First-principles data

With LC-ωPBE-D3(BJ)/SMD//B3LYP-D4, we obtain for Zn-O bond cleavage in Zn(OH)(H2O)2-OGa(OH)2(H2O) (a cluster model for In, Ga, Zn or Sn oxides such as IGZO or ITO) by aqueous HF (plus 3 explicit H2O, etchant conc. 1 M, route beginning with attachment of the incoming group to the metal) (remark: this method missed its lab check; the metal has fewer neighbors than in many solids, so may react far more easily than its film; the metal may hold too few waters; ωB97M-V's barriers on metals are below measured ones; forms with a further bridge, which can be much lower, were left out) a Gibbs energy barrier at 25 °C (largest rise from the reactants or any minimum reached first) of 28.0 kJ/mol and a log10 of the Eyring rate per bond in s⁻¹ (25 °C, 1 mol/L of etchant) of 7.9.
With optB88-vdW on rev-vdW-DF2 geometries, we obtain for an ordered monolayer of the sulfonic acid C10H5F17O3S (R-SO3H → RSO3* + ½ H2, R = 1H,1H,2H,2H-perfluorodecyl) on bare Cu(111) (remark: not checked against measurements; a small difference, which magnifies errors) a reaction energy per added molecule (on going from 2.60 to 3.04 per nm², negative if favourable) of -3.0 eV and a reaction energy per added molecule (on going from 3.04 to 3.64 per nm², negative if favourable) of -3.2 eV.
Calculations on rutile-type TiO2 with 2 Al on the Ti sublattice and 2 Cl on the O sublattice per 8-formula-unit cell (space group Cm, lowest-energy configuration sampled, fully relaxed at zero pressure, a ≤ b in the parent rutile frame) with DFT-PBEsol (remark: not checked against measurements) yield a lattice constant a of 4.832 Å, a lattice constant b of 4.832 Å, a lattice constant c of 2.947 Å, a volume per formula unit of 34.02 Å³ and a largest deviation of a cell angle from 90° of 8.6 degrees.
With HSE06-D3//r²SCAN+rVV10, we obtain for N2O adsorbed on the clean α-Al2O3(0001) surface (molecularly adsorbed at 0.73 per nm²) an adsorption energy (negative if bound) of -0.71 eV.
With PBE0-D3(BJ)//ωB97X-D3(BJ), we obtain for dissociative electron ionisation of isolated RuBr2(CO)2 (products: RuBr2(CO), CO⁺, 2 e⁻) (remark: not checked against measurements) a thermochemical threshold energy at 0 K of 15.75 eV.
With transition-state theory with Eckart tunneling on ωB97M-V//ωB97X-D3(BJ), we obtain for MoO2Br2 + BCl3 → MoO(BCl2O)Br2Cl (addition, gas phase) (remark: not checked against measurements; may be far slower at low pressure) a log10 of the rate constant in cm³ molecule⁻¹ s⁻¹ (100 °C, high-pressure limit) of -17.2, a log10 of the rate constant in cm³ molecule⁻¹ s⁻¹ (200 °C, high-pressure limit) of -16.8, a log10 of the rate constant in cm³ molecule⁻¹ s⁻¹ (300 °C, high-pressure limit) of -16.6 and a log10 of the rate constant in cm³ molecule⁻¹ s⁻¹ (400 °C, high-pressure limit) of -16.4.
Calculations on Al-terminated CsCl-type NiAl(100) with 16.0 O atoms per nm², deposited at random and annealed (mean over 2 configurations, 131 Å² surface unit cell) with LAK + Boltzmann transport (remark: the same calculation in r2SCAN missed its lab check on pure metals) yield a diffuseness 1 - p of electron scattering (share of drift momentum lost, 0 if specular) of 0.497 and an added resistivity times thickness per surface of a thick film of 5.60 μΩ cm nm.
Calculations on Zn_{i} in c-BAs (+2 charge state, excluding phonon scattering by free carriers) with r²SCAN + T-matrix and Boltzmann transport (remark: this method missed its lab check on dopants that give free carriers) yield a lattice thermal conductivity at 300 K (1e17 defects/cm³) of 1410 W/(m K), a lattice thermal conductivity at 300 K (1e18 defects/cm³) of 1130 W/(m K), a lattice thermal conductivity at 300 K (1e19 defects/cm³) of 457 W/(m K), a lattice thermal conductivity at 300 K (1e20 defects/cm³) of 131 W/(m K) and a lattice thermal conductivity at 300 K (1e21 defects/cm³) of 52.4 W/(m K).
With DFT-r2SCAN, we obtain for N_{i} in monoclinic HfO2 (energetically preferred configuration in each charge state) (remark: not checked against measurements) a relaxation volume (charge +3, Fermi level at the valence band top) of 6.7 Å³, a relaxation volume (charge +3, Fermi level at the conduction band bottom) of 9.3 Å³, a slope of the formation energy with tensile biaxial strain in the (001) plane (charge +3, Fermi level at the valence band top) of -116 meV/% and a slope of the formation energy with tensile strain under uniaxial stress along [100] (charge +3, Fermi level at the valence band top) of 37 meV/%.
Calculations on CsCl-type PdIn (geometry optimized at the r²SCAN level) with DFT-r2SCAN yield a mean Fermi velocity of 11.8 ×10⁵ m/s.
Calculations on Si–N bond cleavage by F⁻ in the silicon nitride cluster model SiF3-NHSiH3 in aqueous solution (1 further explicit water, etchant at 1 mol/L, associative path) with ωB97M-V/SMD//B3LYP-D4 (remark: this method missed its lab check; with so few waters the separated reactants lie too high, so the etchant seems too reactive) yield a Gibbs energy of the product complex relative to the separated reactants (25 °C) of -90.8 kJ/mol.
With DFT-HSE06, we obtain for the C_{N}–H_{i} pair in wurtzite AlN (charge +1, spin 1/2, about Cs symmetry, nucleus: Al with 3 N at 1.87 to 1.88 Å and 1 C at 2.00 Å, 2.0 Å from the atom with the most spin) (remark: the isotropic part lacks core polarization) an isotropic ²⁷Al hyperfine coupling a of -20.7 MHz and an axial ²⁷Al hyperfine coupling b (A∥ = a + 2b) of -0.22 MHz.
With CCSD(T)//ωB97X-D3(BJ), we obtain for the gas-phase dissociative electron attachment e⁻ + PH2(OEt) → PH2⁻ + OEt (remark: not checked against measurements; a structure keeps a stray imaginary mode) a thermochemical threshold energy at 0 K of 2.17 eV.
Calculations on Rh3InPbS2 (No. 166) (geometry optimized at the r²SCAN level) with PBEsol + Boltzmann transport with a constant relaxation time (remark: the same calculation in r2SCAN missed its lab check on Hall coefficients for a constant mean free path; a component's sign depends on the scattering that is assumed; so anisotropic that a polycrystal's value can lie far from the mean) yield an ordinary weak-field Hall coefficient at 295 K (negative if electron-like) (field along a) of 33.8 ×10⁻¹⁰ m³/C, an ordinary weak-field Hall coefficient at 295 K (negative if electron-like) (field along c) of 11.3 ×10⁻¹⁰ m³/C and an ordinary weak-field Hall coefficient at 295 K (negative if electron-like) (averaged over directions) of 26.3 ×10⁻¹⁰ m³/C.
Calculations on low-k OSG hydrolysis in water with NH3 assisting (cluster SiF3-CH3, Si-C bond broken) (3 extra explicit H2O, [etchant] = 1 M, associative pathway) with ωB97M-V/SMD//B3LYP-D4 (remark: this method missed its lab check) yield an electronic energy of the reactant complex relative to the separated reactants of -20.4 kJ/mol, an electronic energy of the first transition state relative to the separated reactants (Si-O forms and H transfer) of -15.5 kJ/mol, an electronic energy of the intermediate relative to the separated reactants (adduct) of -82.4 kJ/mol, an electronic energy of the second transition state relative to the separated reactants (Si-O forms, Si-C breaks and H transfer) of 71.2 kJ/mol and an electronic energy of the product complex relative to the separated reactants of -176.8 kJ/mol.
With CCSD(T)//PBE0-D3(BJ), we obtain for the gas-phase reaction SiMe3(OMe) + NH3 → SiMe2(NH2)(OMe) + CH4 (remark: not checked against measurements; the barrier from the reactants' complex may be much higher) an activation enthalpy at 298 K (one step, from separated reactants) of 202.5 kJ/mol.